Computed values

formula & case & functional & remark & result \\
\hline
clean TiN(100) surface & reaction MoCl5 → MoCl4* + Cl* at a full inhibitor layer of bis(dimethylamino)dimethylsilane (bound by SiMe2(NMe2)2 → SiC4H12N* + C2H6N*; 1.1 per nm²), 1.78 nm² of surface per supercell & rev-vdW-DF2//r2SCAN+rVV10 & not checked against measurements; other bonds change too & reaction energy to the adsorbed products, relative to the separated reactants -3.74 eV \\
heavily tellurium-doped germanium (Fd-3m, 3.12% of sites substituted, 1.4×10²¹ cm⁻³) & periodic dopant array, charge state q = 0, cell fixed to the undoped r2SCAN lattice, local symmetry -43m & r²SCAN & not checked against measurements & average bond length around Te 2.732 Å; Te offset from the regular lattice position 0.00 Å; mean radius R1 of the replaced atom's first coordination shell in the dopant-free host 2.458 Å \\
Cu2O(100) model of the Cu native oxide, with 5.6 bridging OH sites per nm² & reaction O-H* + Hf(NMe2)4 → O-Hf(NMe2)3* + HNMe2 (Hf(NMe2)4 = tetrakis(dimethylamido)hafnium) at a full inhibitor layer of bis(dimethylamino)dimethylsilane (bound by SiMe2(NMe2)2 + H* → SiC4H12N* + C2H7N; 1.4 per nm²), less one molecule per cell,, 1.43 nm² of surface per supercell & optB88-vdW//r2SCAN+rVV10 & not checked against measurements & reaction energy to the adsorbed products, relative to the separated reactants -2.33 eV \\
Cl_O in amorphous In-Ga oxide (In:Ga = 1:1) & O site, d(Ga–O) = 1.84, 1.84 Å and d(In–O) = 2.18 Å in the defect-free cell & DD-PBE0 & a learned potential made the glass; not checked against measurements; one site in one model & ΔE for filling V_O with ½Cl2 (q = 0 → +1, EF = E_CBM, negative if favorable) -1.48 eV; ΔE for filling V_O with ½Cl2 (q = +2 → +1, EF = E_CBM, negative if favorable) -1.92 eV \\
the gas-phase dissociative ionization e⁻ + CF3COOH → CF3CO + OH⁺ + 2 e⁻ & parent molecule: trifluoroacetic acid & B2GP-PLYP-D3(BJ)//ωB97X-D3(BJ) & this method's mean absolute error is over its lab check's limit & thermodynamic energy threshold E_thr at 0 K 17.51 eV \\
the Σ9 (111)/(-1-15)[1-10] asymmetric tilt grain boundary in bcc Ta & - & RPBE & not checked against measurements; may depend on the cell's size & interfacial work of separation 3.78 J m⁻² \\
hydroxylated α-quartz SiO2(0001) with 9.7 geminal silanols per nm² & etch step (*O)2SiF2 + HF(g) + HF(g) → (*O)SiF3 + *OH + HF(g) (HF breaking the Si-O back bond, with a second HF as the proton's relay), periodic surface cell, 1.44 nm² in area & rev-vdW-DF2//r2SCAN+rVV10 & r2SCAN+rVV10 missed its lab check on barriers; a higher saddle may lie on the way; the saddle covers only a later part of the step; the saddle covers only part of the step & reverse activation energy from the adsorbed products 0.62 eV \\
N-Ga3 dangling bond near the polar GaN/Si3N4 interfaces & 0.8 Å into the GaN from interface 2, the N face, (000-1), of GaN against Si3N4, total charge +1, reaction: N-H + H on an anion → bare N + H2 & HISS & one path at one site in one model; a doubtful saddle; no saddle lies above both ends; a lower spin state wasn't relaxed; not checked against measurements & ΔE‡ (forward) 5.84 eV \\
the gas-phase ion-pair formation e⁻ + LaCp → La⁺ + Cp⁻ + e⁻ & - & r2SCAN-D4//ωB97X-D3(BJ) & not checked against measurements; a ground state's spin is unsure; an atom's spin-orbit lowering may be too small & thermodynamic energy threshold E_thr at 0 K 7.82 eV \\
the gas-phase ion-pair formation e⁻ + EtPO3H2 → CH2P(O)(OH)2⁻ + CH3⁺ + e⁻ & parent molecule: ethylphosphonic acid & ωB97M-V//ωB97X-D3(BJ) & not checked against measurements & thermodynamic energy threshold E_thr at 0 K 11.73 eV \\
Al-V co-doped m-ZrO2 (P21/c), 6.25 cat% Al and 6.25 cat% V & zero external stress, random alloy modelled by one Zr28Al2V2O64 SQS & PBEsol & - & average clamped static dielectric constant 22.9; minimum principal value of the static relative permittivity tensor at fixed strain 17.5; second-largest principal static permittivity at constant strain 25.1; highest principal static relative permittivity at constant strain 26.1 \\
amorphous Al2O3 with 7.2 OH per nm² & HfCl4 adsorbed on a full inhibitor layer of butylphosphonic acid (bound by BuPO3H2 + OH* → PC4H10O3* + H2O; 5.4 per nm²), less one molecule per cell,, 1.11 nm² cell & HSE06-D3(BJ)//r2SCAN+rVV10 & not checked against measurements; it binds more strongly between the inhibitors; one patch of a glass that a learned potential made; the reference layer relaxed to a lower form; the slab has a lower form & molecular adsorption energy (negative if bound) -0.85 eV \\
interstitial hydrogen in an amorphous Al2O3 stack between TiN(001) electrodes & electrode side of interface 2, 3.6 Å from the interface, 8.6×10¹³ /cm² & LAK & one site in one model & atoms-in-molecules (AIM) net charge on the hydrogen atom 0.18 e \\
a free-standing (100) film of 6 cation layers cut from polar orthorhombic (Pca21) HfO2 & polar axis c, with 2 H2O taken up on each face per 25 Å² cell & HSE06 on r2SCAN+rVV10 geometries & not checked against measurements; sensitive to the arrangement of H & vacuum-level difference ΔE_vac between the two sides (absolute value) 0.01 eV; ΔIP vs. bare film (bulk VBM reference, mean of both surfaces) -1.82 eV \\
otherwise uncovered (10-10) surface of GaN & reaction SiH3* + H* → SiH2* + H2(g) (elimination from an adsorbed fragment; the group's H leaves with the other site's H) at two bonded surface atoms (Ga-H and N-SiH3), slab model with a 1.32 nm² lateral cell & transition-state theory on HSE06-D3(BJ)//r2SCAN+rVV10 & not checked against measurements; the products lie above the transition state & log10 of the rate constant in s⁻¹ at 700 °C 2.6; log10 of the rate constant in s⁻¹ at 900 °C 4.5; log10 of the rate constant in s⁻¹ at 1100 °C 5.8 \\
a free-standing (0001) film of 6 cation layers cut from wurtzite (P63mc) ZnO & bare, faces named by its polarization as cut & r2SCAN+rVV10 & not checked against measurements; the film left that phase as it relaxed, and what it became depends on the search & cation sublattice layer spacing L1–L2 (L1 at the positive face of the polarization P) 2.365 Å; cation sublattice layer spacing L2–L3 (L1 at the positive face of the polarization P) 2.417 Å; cation sublattice layer spacing L3–L4 (L1 at the positive face of the polarization P) 2.399 Å; cation sublattice layer spacing L4–L5 (L1 at the positive face of the polarization P) 2.417 Å; cation sublattice layer spacing L5–L6 (L1 at the positive face of the polarization P) 2.365 Å \\